Simulation summary

According to PBE0, half-Heusler SnPtHf has a heat of formation of -1.2 eV atom⁻¹. At the HSE06 hybrid DFT level, BiSrTeO₆ [No. 163] shows a calculated band-gap energy of 1.0 eV. According to r2SCAN meta-GGA, AuRbH₄ [No. 15] has a size of the Au NMR quadrupolar coupling C_Q of 1276 MHz and a highest-frequency Au NQR line of 638 MHz. At the r2SCAN with spin–orbit coupling level, Fe₆V₅Ti [No. 65] shows a magnetocrystalline anisotropy constant of 0.051 MJ/m³, a magnetocrystalline anisotropy energy of 0.0044 meV per magnetic atom, a μ₀H_a of 0.39 T and a magnetic hardness parameter √(K/(μ₀M_s²)) of 0.77. At the G0W0@PBE level, V₂Ba₂Te₂O₁₁ [No. 11] (based on the r2SCAN crystal structure) shows a calculated smallest valence-to-conduction band separation at the same k-point of 5.16 eV. According to r2SCAN+rVV10 and r2SCAN, ScSiTe3 [P-31m] has an effective mass of the hole polaron of 0.47 m0. At the HSE06 hybrid DFT level, AlNaRbF₆ [No. 149] shows a size of the largest magnetic moment inside any fluorine atomic sphere of 0.18 μB. According to r2SCAN meta-GGA, IrPd₂Te₂ [No. 72] has an EFG asymmetry parameter η at the Pd site of 0.42, a main component V_zz of the EFG tensor at Ir of 6.30 ×10²¹ V/m² and an EFG asymmetry parameter η at the Ir site of 0.86. According to r2SCAN with HSE06 band edges, gallium incorporated on the germanium sublattice (Ga_Ge) in K₂GeI₆O₁₈ [No. 148] has an E(3+/0) - E_VBM of 0.79 eV and an E_CBM - E(3+/0) of 3.74 eV. At the r2SCAN meta-GGA level, CoCaC₂ [No. 38] shows an avg. Bader vol. (Ca) of 12.2 Å³, an avg. Bader vol. (Co) of 13.8 Å³ and an avg. Bader vol. (C) of 12.2 Å³. According to r2SCAN+rVV10, AuKCl₄ [No. 14] has a size of the K NMR quadrupolar coupling C_Q of 1.15 MHz and a highest-frequency K NQR line of 0.584 MHz. At the r2SCAN meta-GGA level, the 193Ir Mössbauer spectrum of La2IrPt [Amm2] shows an Ir quadrupole splitting of 1.57 mm/s, a main component V_zz of the EFG tensor at Ir of 10.2 ×10²¹ V/m² and an EFG asymmetry parameter η at the Ir site of 0.01.